Computed values

a shorted capacitor of polar (Pca21) Hf0.5Zr0.5O2 (001) on Ti-ended TiN(111) and under Nb-ended NbN(111) (8 cation planes thick, ordered alloy, rock-salt TiN and rock-salt NbN strained to fit the film, abrupt single-domain model, polarization counted from cubic fluorite, polarized toward the top interface, at the interface that the polarization points toward) was studied in r2SCAN+rVV10 (remark: not checked against measurements; an electrode reconstructed; the film reconstructed here), where its area-normalised count of contacts from film oxygen to electrode niobium equals 18.9 per nm², its d$_{min}$(O_film–Nb_electrode) equals 2.12 Å, its average O–Nb contact length (O in the film, Nb in the electrode) equals 2.22 Å, its area-normalised count of contacts from film zirconium to electrode nitrogen equals 1.3 per nm², its d$_{min}$(Zr_film–N_electrode) equals 2.14 Å and its average Zr–N contact length (Zr in the film, N in the electrode) equals 2.14 Å.